First-principles data

1. CsCl-type RhIn (Pm-3m), substitutional Sb on the In site, 1 in 16: PBEsol+DMFT highest long-lived on-site d-electron moment in the paramagnetic (PM) phase 0.111 Bohr magnetons, maximum instantaneous local moment of a d shell 1.141 Bohr magnetons
2. Ta4CrFe3 (P4/mmm), neutral Ta vacancy (next to 8 Fe), 32-atom cell: PBEsol+DMFT highest long-lived on-site d-electron moment in the paramagnetic (PM) phase 0.650 Bohr magnetons, maximum instantaneous local moment of a d shell 1.843 Bohr magnetons
3. Mn4FeGe3 (P-31m): PBEsol+DMFT highest long-lived on-site d-electron moment in the paramagnetic (PM) phase 3.126 Bohr magnetons, maximum instantaneous local moment of a d shell 3.373 Bohr magnetons
4. molybdenum(IV) oxide (MoO2), (111)-oriented film, about 8 Å thick, with S for the outermost O: PBEsol+DMFT highest long-lived on-site d-electron moment in the paramagnetic (PM) phase 1.841 Bohr magnetons, maximum instantaneous local moment of a d shell 2.166 Bohr magnetons
5. Zr4CoAg (P4/mmm), neutral vacant Ag site, 24-atom cell: PBEsol+DMFT highest long-lived on-site d-electron moment in the paramagnetic (PM) phase 0.684 Bohr magnetons, maximum instantaneous local moment of a d shell 1.545 Bohr magnetons
6. Fe2PdNi6, (001) film, about 7 Å thick (on the ordered crystal's own axes), with Co for the outermost Ni: PBEsol+DMFT highest long-lived on-site d-electron moment in the paramagnetic (PM) phase 2.517 Bohr magnetons, maximum instantaneous local moment of a d shell 2.744 Bohr magnetons
7. (100)-oriented Cu2NiAsS4 surface (I-42m), 5.2 Å film: PBEsol+DMFT highest long-lived on-site d-electron moment in the paramagnetic (PM) phase 0.304 Bohr magnetons, maximum instantaneous local moment of a d shell 1.049 Bohr magnetons, mass enhancement factor 1.482
8. Co3PtNi2, (100) film, about 11 Å thick (on the ordered crystal's own axes), with Fe for the outermost Ni: PBEsol+DMFT highest long-lived on-site d-electron moment in the paramagnetic (PM) phase 2.696 Bohr magnetons, maximum instantaneous local moment of a d shell 2.880 Bohr magnetons
9. (110)-oriented ScTiIrNi surface (F-43m), 8.8 Å film: PBEsol+DMFT highest long-lived on-site d-electron moment in the paramagnetic (PM) phase 0.233 Bohr magnetons, maximum instantaneous local moment of a d shell 1.625 Bohr magnetons, mass enhancement factor 1.212
10. RhGaSb (F-43m): PBEsol+DMFT highest long-lived on-site d-electron moment in the paramagnetic (PM) phase 0.000 Bohr magnetons, maximum instantaneous local moment of a d shell 1.120 Bohr magnetons, mass enhancement factor 1.032
11. MgV2P2O10 (C2/m): PBEsol+DMFT highest long-lived on-site d-electron moment in the paramagnetic (PM) phase 1.033 Bohr magnetons, maximum instantaneous local moment of a d shell 1.589 Bohr magnetons
12. (010)-oriented Ti2PtAl3 surface (Cmmm), 12.0 Å film: PBEsol+DMFT highest long-lived on-site d-electron moment in the paramagnetic (PM) phase 0.530 Bohr magnetons, maximum instantaneous local moment of a d shell 1.732 Bohr magnetons, mass enhancement factor 1.358
13. MoSi2-type Ti2Pd (I4/mmm): PBEsol+DMFT highest long-lived on-site d-electron moment in the paramagnetic (PM) phase 0.109 Bohr magnetons, maximum instantaneous local moment of a d shell 1.665 Bohr magnetons, mass enhancement factor 1.176
14. Heusler FeCo2Ge, substitutional Ir on the Co site, 1 in 16: PBEsol+DMFT highest long-lived on-site d-electron moment in the paramagnetic (PM) phase 2.588 Bohr magnetons, maximum instantaneous local moment of a d shell 2.773 Bohr magnetons
15. CaMn4Al8 (I4/mmm): PBEsol+DMFT (remark: not the ground state) highest long-lived on-site d-electron moment in the paramagnetic (PM) phase 1.175 Bohr magnetons, maximum instantaneous local moment of a d shell 2.250 Bohr magnetons
16. VIr3 (Pm-3m): PBEsol+DMFT highest long-lived on-site d-electron moment in the paramagnetic (PM) phase 0.160 Bohr magnetons, maximum instantaneous local moment of a d shell 1.817 Bohr magnetons